DFT results

Calculations on a complex of a substitutional carbon impurity and an interstitial hydrogen atom (C_Si–H_i) in Si (charge +1, C3v symmetry, local vibrational mode: the 2nd highest of 4, a bend or wag of H across its bond to C, 2-fold degenerate) with r2SCAN yield a harmonic frequency of 874 cm-1, a harmonic wavenumber for a supercell of 64 lattice sites of 883 cm-1 and a harmonic wavenumber ν̃ with the defect's carbon-12 atom replaced by carbon-13 of 870 cm-1. Calculations on the band of the Si-O stretch of OH bonded to Si (mixed with the bend of OH bonded to Si; motion of the slab's own bonds; 4 modes per cell) at the reacting site before the step O-H* + SiH2I2 → O-SiH2I* + HI on SiO2(101) (α-cristobalite, 4.9 single silanols/nm²) (1.6 nm² surface cell) with r2SCAN+rVV10 (remark: such values missed their lab check in r2SCAN+rVV10) yield an intensity-weighted harmonic frequency ΣI_iω_i/ΣI_i of 915 cm-1 and a harmonic freq. (deuterated, H → D) of 868 cm-1.